Calculated properties

Q: What does r2SCAN give for ScNbO4 (space group I41/a)?
A: The volume per atom is 11.0 Å^3/atom.

Q: What does PET-OMat-S (machine-learned potential) give for PtGeSb (space group P2_1/c)?
A: The formation energy per atom is -0.43 eV atom⁻¹.